HSE06 gives rhombohedral Na3WO3F3 [No. 146] a net magnetic moment μ of 0.00 μB per atom.

HSE06+D3 predicts that Li3N [P63/mmc] has a net magnetic moment μ of 0.00 μB per atom.